First-principles data

Crystal & Symmetry & Theory & Result & expt. \\
\hline
K$_2$Co(SeO$_3$)$_2$ & C2/m, monoclinic & hybrid DFT (HSE06) & size of the largest magnetic moment inside any cobalt atomic sphere 2.66 μ_B & - \\
Na3Ag2Sn4 & C2/m & DFT (r2SCAN) & mean Bader charge on sodium atoms 0.83 e; mean Bader charge on silver atoms -0.50 e; mean Bader charge on tin atoms -0.37 e & - \\
LaCuMgFeO$_6$ & Pc, monoclinic & r2SCAN+U shifted to the HSE06 gap & calculated optical absorption onset relative to E$_g$ 0.02 eV; lowest photon energy with direct absorption coefficient α$_{dir}$ ≥ 10 μm⁻¹ 1.51 eV; linear absorption coefficient (direct transitions, 589 nm) 40 per μm; ideal PCE at 0.5 μm absorber thickness (direct transitions only) 32.2 % & - \\
Ba$_2$Sr$_3$Nb$_{10}$O$_{30}$ & P1, triclinic & r2SCAN shifted to the HSE06 gap & refractive index in the long-wavelength limit 2.16; high-frequency dielectric constant 4.65; real refractive index (589 nm) 2.23; long-wavelength Δn 0.076; birefringence at a wavelength of 589 nm 0.088; Abbe number V$_d$ 23 & Sr0.6Ba0.4Nb2O6 (alloy): refractive index = 2.31 (at 632.8 nm, polycrystalline sol-gel film on fused silica, ellipsometry) \\
Y2Mn2Ge2C & C2/m & DFT (r2SCAN) & net magnetization 0.00 μB/atom & - \\
YZnAsO & R-3m, rhombohedral & DFT (r2SCAN) & distance to the convex hull 10 meV atom⁻¹; atomisation energy per atom 4.85 eV atom⁻¹; ρ 5.85 g/cm³ & - \\
Sc$_2$HfFe & Pnma, orthorhombic & DFT (r2SCAN) & volume 20.2 Å³ per atom & - \\
CaAgAl$_4$ & Cmcm, orthorhombic & DFT (r2SCAN) & partial DOS of Ca 3d states at E$_F$ per eV and Ca atom 0.26; partial DOS of Ag 4d states at E$_F$ per eV and Ag atom 0.033; partial DOS of Al 3p states at E$_F$ per eV and Al atom 0.18 & - \\